DFT results

PBEsol gives randomly placed Si atoms on Ta sites in Ta2N (space group P-3m1) (12.1 per 100 lattice sites, or 18% of the Ta sites) (remark: the lattice partly rebuilt itself on relaxing; a cell changed shape, which a film might not allow) a typical Si–Si nearest-neighbor distance of 2.69 Å, a typical nearest-neighbor distance from Si to N of 2.10 Å, a typical nearest-neighbor distance from Si to Ta of 2.59 Å, a typical N–N nearest-neighbor distance of 2.87 Å, a typical nearest-neighbor distance from N to Ta of 2.12 Å and a typical Ta–Ta nearest-neighbor distance of 2.91 Å.
PBEsol gives randomly placed Pd vacancies in Pd2Si (space group P-62m) (5.8 per 100 lattice sites, or 9% of the Pd sites) (remark: a cell changed shape, which a film might not allow) a typical Si–Si nearest-neighbor distance of 3.25 Å, a typical nearest-neighbor distance from Si to Pd of 2.39 Å and a typical Pd–Pd nearest-neighbor distance of 2.77 Å.